First-principles data

formula	case	theory	remark	result
dissociation of adsorbed Si2Cl6 into adsorbed SiCl2SiCl3 and Cl on CO-precovered Ni/Si-terminated NiSi(111) (6.9 CO/nm²)	A = 1.16 nm²	harmonic transition-state theory on r2SCAN+rVV10//rev-vdW-DF2	the same calculation in rev-vdW-DF2 missed its lab check on clean surfaces' barriers; the surface itself rearranges; the barrier may be too low, as DFT didn't follow the whole path; may be too fast, as any rise to the separated fragments isn't counted	200 °C forward rate constant, log10(k/s⁻¹) -4.3; 300 °C forward rate constant, log10(k/s⁻¹) -1.3; 400 °C forward rate constant, log10(k/s⁻¹) 0.8; log10 of the reactive sticking coefficient at 300 °C, neglecting site blocking by the layer -13.1
the reaction CH3CH2CH2CH* → CH3CH2CH2C* + H* on Rh(100)	-	harmonic transition-state theory on optB88-vdW//rev-vdW-DF2	the same calculation in rev-vdW-DF2 missed its lab check on barriers	200 °C forward rate constant, log10(k/s⁻¹) 12.8; 300 °C forward rate constant, log10(k/s⁻¹) 12.9; 400 °C forward rate constant, log10(k/s⁻¹) 12.9; log10 k_b (s⁻¹ per site, unit coverages) at 300 °C 5.3
reaction Cu(P(CH3)3)(acac)* → Cu(P(CH3)3)* + acac* on Al-terminated θ-CuAl2(001) precovered with 5.5 CH3 per nm²	1.83 nm² cell, acac: acetylacetonate	harmonic transition-state theory on rev-vdW-DF2	this method missed its lab check on clean surfaces' barriers; the surface itself rearranges; the layer rearranges into a higher form than its reference, and a lower one may exist; it may split as it lands; only an estimate, as no saddle converged; may be too fast, as any rise to the separated fragments isn't counted	200 °C forward rate constant, log10(k/s⁻¹) 11.9; 300 °C forward rate constant, log10(k/s⁻¹) 12.1; 400 °C forward rate constant, log10(k/s⁻¹) 12.2
reaction Ni(CH2CHCH2)(Cp)* → Ni(cyclo[CCHCHCHCH])(CH2CHCH2)* + H* on Ni-terminated δ-Ni2Si(100) (axes b < a < c) precovered with 2.9 N(CH3)2 per nm²	A = 1.05 nm²	harmonic transition-state theory on RPBE//rev-vdW-DF2	the layer rearranges into a higher form than its reference, and a lower one may exist; an adsorbate's ring lies on the surface, and has nearly left its metal; may be too fast, as any rise to the separated fragments isn't counted; the reactant is unbound in this method, so this means little	200 °C forward rate constant, log10(k/s⁻¹) 11.1; 300 °C forward rate constant, log10(k/s⁻¹) 11.7; 400 °C forward rate constant, log10(k/s⁻¹) 12.1
the reaction HCHO* → CH2* + O* on Ru(0001) precovered with 3.1 Me-amd per nm²	1.59 nm² cell, Me-amd: N,N'-dimethylacetamidinate	harmonic transition-state theory on r2SCAN+rVV10//rev-vdW-DF2	the same calculation in rev-vdW-DF2 missed its lab check on clean surfaces' barriers	200 °C forward rate constant, log10(k/s⁻¹) 3.1; 300 °C forward rate constant, log10(k/s⁻¹) 4.8; 400 °C forward rate constant, log10(k/s⁻¹) 6.1; log10 k_b (s⁻¹ per site, unit coverages) at 300 °C -5.8
H abstraction from H2O* to give OH* and H* on Mo(110) bearing 1.7 PhEt per nm²	1.75 nm² cell, PhEt: ethylbenzene	harmonic transition-state theory on r2SCAN+rVV10//rev-vdW-DF2	the same calculation in rev-vdW-DF2 missed its lab check on clean surfaces' barriers; the search may have missed a lower arrangement of the layer	200 °C forward rate constant, log10(k/s⁻¹) 9.2; 300 °C forward rate constant, log10(k/s⁻¹) 9.8; 400 °C forward rate constant, log10(k/s⁻¹) 10.2; log10 k_b (s⁻¹ per site, unit coverages) at 300 °C -3.5
reaction NiCp(NO)* → Ni(NO)* + (Cp)* on Al-terminated NiAl(100)	-	harmonic transition-state theory on RPBE//rev-vdW-DF2	an adsorbate's ring lies on the surface, and has nearly left its metal; it probably has a faster way to split; no saddle, and the path may rise further	200 °C forward rate constant, log10(k/s⁻¹) 10.6; 300 °C forward rate constant, log10(k/s⁻¹) 11.0; 400 °C forward rate constant, log10(k/s⁻¹) 11.3
cyclo[C(CH2CH)CHCHCHCH]_ad + O_ad → cyclo[C(CH2C)CHCHCHCH]_ad + OH_ad on the (100) surface of Ir	-	harmonic transition-state theory on r2SCAN+rVV10//rev-vdW-DF2	the same calculation in rev-vdW-DF2 missed its lab check on barriers; a lower minimum lies just before the saddle	lg(k_f/s⁻¹) at 200 °C, site-normalised, unit coverages 8.9; lg(k_f/s⁻¹) at 300 °C, site-normalised, unit coverages 9.6; lg(k_f/s⁻¹) at 400 °C, site-normalised, unit coverages 10.1
dissociation of adsorbed CH2CH2NH2 into adsorbed CHCH2NH2 and H on the Co/Si-terminated CoSi2(110) surface	-	harmonic transition-state theory on r2SCAN+rVV10//rev-vdW-DF2	the same calculation in rev-vdW-DF2 missed its lab check on barriers	200 °C forward rate constant, log10(k/s⁻¹) 5.4; 300 °C forward rate constant, log10(k/s⁻¹) 6.7; 400 °C forward rate constant, log10(k/s⁻¹) 7.7; log10 k_b (s⁻¹ per site, unit coverages) at 300 °C 6.5
step HCl* + O* → OH* + Cl* on the (111) facet of Ni	-	harmonic transition-state theory on rev-vdW-DF2	this method missed its lab check on barriers; the path may rise further; only an estimate, as no saddle converged	lg(k_f/s⁻¹) at 200 °C, site-normalised, unit coverages 11.9; lg(k_f/s⁻¹) at 300 °C, site-normalised, unit coverages 11.7; lg(k_f/s⁻¹) at 400 °C, site-normalised, unit coverages 11.6; log10 k_b (s⁻¹ per site, unit coverages) at 300 °C 1.6
Si2Cl6(a) → SiCl2SiCl3(a) + Cl(a) on Si-terminated NiSi2(111) predosed to a coverage of 15.6 Ni atoms/nm²	A = 1.15 nm²	harmonic transition-state theory on r2SCAN+rVV10//rev-vdW-DF2	the same calculation in rev-vdW-DF2 missed its lab check on clean surfaces' barriers; the saddle is mainly another motion than the bond's breaking; may be too fast, as any rise to the separated fragments isn't counted	200 °C forward rate constant, log10(k/s⁻¹) 11.0; 300 °C forward rate constant, log10(k/s⁻¹) 11.2; 400 °C forward rate constant, log10(k/s⁻¹) 11.4; log10 γ at 300 °C, γ = reaction probability per gas-surface collision 0.0
the reaction Al(CH3CH(CH2)CH3)2(Cp)* → Al(CH3CH(CH2)CH3)(Cp)* + CH3CH(CH2)CH3* on Al/Cu-terminated η2-CuAl(001) (axes b < c < a)	-	harmonic transition-state theory on rev-vdW-DF2	this method missed its lab check on barriers; an adsorbate's ring lies on the surface, and has nearly left its metal	200 °C forward rate constant, log10(k/s⁻¹) 11.3; 300 °C forward rate constant, log10(k/s⁻¹) 11.8; 400 °C forward rate constant, log10(k/s⁻¹) 12.1
the reaction H2O* + O* → 2 OH* on Hf/N-terminated HfN(100)	-	harmonic transition-state theory on RPBE//rev-vdW-DF2	-	lg(k_f/s⁻¹) at 200 °C, site-normalised, unit coverages 8.3; lg(k_f/s⁻¹) at 300 °C, site-normalised, unit coverages 9.0; lg(k_f/s⁻¹) at 400 °C, site-normalised, unit coverages 9.5; log10 k_b (s⁻¹ per site, unit coverages) at 300 °C -5.1
cleavage of SiH2I2* into SiHI2* and H* on CoSi(100) with Co/Si termination and 1.9 preadsorbed EtCp per nm²	A = 1.56 nm²	harmonic transition-state theory on optB88-vdW//rev-vdW-DF2	the same calculation in rev-vdW-DF2 missed its lab check on clean surfaces' barriers; it may split as it lands	200 °C forward rate constant, log10(k/s⁻¹) 11.1; 300 °C forward rate constant, log10(k/s⁻¹) 11.5; 400 °C forward rate constant, log10(k/s⁻¹) 11.8
SiCl3OCH3(ads) → SiCl2OCH3(ads) + Cl(ads) on clean Si-terminated ZrSi2(021), axes c < a < b	-	harmonic transition-state theory on optB88-vdW//rev-vdW-DF2	the same calculation in rev-vdW-DF2 missed its lab check on barriers; an adsorbed state has a lower form, perhaps behind a barrier; the saddle is mainly another motion than the bond's breaking	200 °C forward rate constant, log10(k/s⁻¹) 8.8; 300 °C forward rate constant, log10(k/s⁻¹) 9.2; 400 °C forward rate constant, log10(k/s⁻¹) 9.5
reaction Al(CH3CH(CH2)CH3)3* → Al(CH3CH(CH2)CH3)2* + CH3CH(CH2)CH3* on Al/Sc-terminated Al3Sc(111) precovered with 2.5 CH3CH(CH2)CH3 per nm²	A = 2.03 nm²	harmonic transition-state theory on rev-vdW-DF2	this method missed its lab check on clean surfaces' barriers; may be too fast, as any rise to the separated fragments isn't counted	200 °C forward rate constant, log10(k/s⁻¹) 7.7; 300 °C forward rate constant, log10(k/s⁻¹) 8.4; 400 °C forward rate constant, log10(k/s⁻¹) 8.8
the reaction Ti(N(CH3)2)3(Cp)* → Ti(N(CH3)2)2(Cp)* + N(CH3)2* on Si-terminated C54-TiSi2(111) precovered with 2.8 (Cp) per nm²	1.82 nm² cell	harmonic transition-state theory on RPBE//rev-vdW-DF2	may be too fast, as any rise to the separated fragments isn't counted; the reactant is unbound in this method, so this means little	200 °C forward rate constant, log10(k/s⁻¹) -11.7; 300 °C forward rate constant, log10(k/s⁻¹) -7.6; 400 °C forward rate constant, log10(k/s⁻¹) -4.8
CH(ads) → C(ads) + H(ads) over Al-terminated Ni2Al3 (10-11)	-	harmonic transition-state theory on RPBE//rev-vdW-DF2	-	200 °C forward rate constant, log10(k/s⁻¹) -7.1; 300 °C forward rate constant, log10(k/s⁻¹) -3.5; 400 °C forward rate constant, log10(k/s⁻¹) -1.0; log10 k_b (s⁻¹ per site, unit coverages) at 300 °C 0.9
surface reaction Ta(HCl)NCl3* → TaNCl3* + HCl* on the N termination of ε-phase TaN(10-11)	-	harmonic transition-state theory on rev-vdW-DF2	this method missed its lab check on barriers; a reactant or product has no intact minimum	200 °C forward rate constant, log10(k/s⁻¹) 11.6; 300 °C forward rate constant, log10(k/s⁻¹) 11.9; 400 °C forward rate constant, log10(k/s⁻¹) 12.2
SiH2I2* → SiH2I* + I* over Si-terminated TaSi2(10-12) in the presence of 7.9 CH3O per nm²	A = 1.53 nm²	harmonic transition-state theory on r2SCAN+rVV10//rev-vdW-DF2	the same calculation in rev-vdW-DF2 missed its lab check on clean surfaces' barriers; the surface itself rearranges; the layer rearranges into a lower form than its reference; an adsorbed state may be short-lived; it may split as it lands; the layer has a lower arrangement that the search missed; counts from the reactant's rearranged layer; the top may be too high, as its layer is in a higher form than the reactant's; the search may have missed a lower arrangement of the layer; may include a further rebuilding of the surface; the barrier may be far too high, as the top wasn't joined to the reactant; no saddle, as the path falls straight to the products; further bonds break past the saddle	200 °C forward rate constant, log10(k/s⁻¹) -1.4; 300 °C forward rate constant, log10(k/s⁻¹) 0.8; 400 °C forward rate constant, log10(k/s⁻¹) 2.4
SiH4* → SiH3* + H* on Si-terminated Mo3Si(110) with 17.7 Si/nm² preadsorbed	A = 1.35 nm²	harmonic transition-state theory on rev-vdW-DF2	this method missed its lab check on clean surfaces' barriers; the saddle has no imaginary mode on a rigid slab; the search may have missed a lower arrangement of the layer	200 °C forward rate constant, log10(k/s⁻¹) 3.6; 300 °C forward rate constant, log10(k/s⁻¹) 4.8; 400 °C forward rate constant, log10(k/s⁻¹) 5.7; log10 γ at 300 °C, γ = reaction probability per gas-surface collision -6.2
the reaction SiH2I2* → SiH2I* + I* on Si-terminated PtSi(011) (axes b < a < c) precovered with 3.8 CH3 per nm²	1.58 nm² cell	harmonic transition-state theory on r2SCAN+rVV10//rev-vdW-DF2	the same calculation in rev-vdW-DF2 missed its lab check on clean surfaces' barriers	200 °C forward rate constant, log10(k/s⁻¹) 11.7; 300 °C forward rate constant, log10(k/s⁻¹) 11.8; 400 °C forward rate constant, log10(k/s⁻¹) 11.9; log10 k_b (s⁻¹ per site, unit coverages) at 300 °C -4.1; log10 of the reactive sticking coefficient at 300 °C, neglecting site blocking by the layer -0.3
elementary step SiHF3* → SiHF2* + F* on the Si-terminated (210) surface of HfSi (cell with b < c < a)	-	harmonic transition-state theory on RPBE//rev-vdW-DF2	-	200 °C forward rate constant, log10(k/s⁻¹) 9.5; 300 °C forward rate constant, log10(k/s⁻¹) 10.1; 400 °C forward rate constant, log10(k/s⁻¹) 10.5; log10 k_b (s⁻¹ per site, unit coverages) at 300 °C 7.4; log10 γ at 300 °C, γ = reaction probability per gas-surface collision -4.2
reaction RuCl2(CO)3* → RuCl2(CO)2* + CO* on Ru/Si-terminated CsCl-type RuSi(110) precovered with 6.2 CH3 per nm²	A = 0.97 nm²	harmonic transition-state theory on rev-vdW-DF2	this method missed its lab check on clean surfaces' barriers; the surface itself rearranges; the layer rearranges into a higher form than its reference, and a lower one may exist; an adsorbed state may be short-lived; may be too fast, as any rise to the separated fragments isn't counted	200 °C forward rate constant, log10(k/s⁻¹) 6.1; 300 °C forward rate constant, log10(k/s⁻¹) 7.2; 400 °C forward rate constant, log10(k/s⁻¹) 8.1
reaction HBr* → Br* + H* on Sc/Si-terminated ScSi(010) (axes c < a < b)	-	harmonic transition-state theory on optB88-vdW//rev-vdW-DF2	the same calculation in rev-vdW-DF2 missed its lab check on barriers; the saddle is mainly another motion than the bond's breaking	200 °C forward rate constant, log10(k/s⁻¹) 12.3; 300 °C forward rate constant, log10(k/s⁻¹) 12.3; 400 °C forward rate constant, log10(k/s⁻¹) 12.3; log10 k_b (s⁻¹ per site, unit coverages) at 300 °C -10.9; log10 γ at 300 °C, γ = reaction probability per gas-surface collision 0.0
the reaction Al(N(CH3)2)2F* → Al(N(CH3)2)F* + N(CH3)2* on Al-terminated D023-ZrAl3(110)	-	harmonic transition-state theory on optB88-vdW//rev-vdW-DF2	the same calculation in rev-vdW-DF2 missed its lab check on barriers	200 °C forward rate constant, log10(k/s⁻¹) 4.7; 300 °C forward rate constant, log10(k/s⁻¹) 6.2; 400 °C forward rate constant, log10(k/s⁻¹) 7.3; log10 k_b (s⁻¹ per site, unit coverages) at 300 °C 4.7; log10 γ at 300 °C, γ = reaction probability per gas-surface collision 0.0